Calculated properties

formula; system; functional; remark; log10 of the net rate per site in s⁻¹, ignoring competing reactions (250 °C); log10 of the net rate per site in s⁻¹, ignoring competing reactions (400 °C); log10 of the net rate per site in s⁻¹, ignoring competing reactions (550 °C)
amorphous SiO2 film surface with an areal OH density of 4.1/nm²; "reaction O-H* + MoO2Cl2 → O-MoO2Cl* + HCl at a full inhibitor layer of ethanol (bound by EtOH + OH* → C2H5O* + H2O; 3.4 per nm²), less one molecule per cell,, at a gas pressure of 10 Pa, in a 1.45 nm² simulation cell"; transition-state theory on HSE06-D3(BJ)//r2SCAN+rVV10; "not checked against measurements; one patch of a glass that a learned potential made; the slab has a lower form; with estimated vibrations"; 0.0; -0.1; -0.1